GGA-PBEsol predicts that Ag3Pd3Sn2 [Pm] has a mean distance from the Pd site to its first shell of neighbours of 2.864 Å.

GGA-PBE predicts that intermetallic Pd3Cd4 [#12] has a mean distance from the Pd site to its first shell of neighbours of 2.808 Å.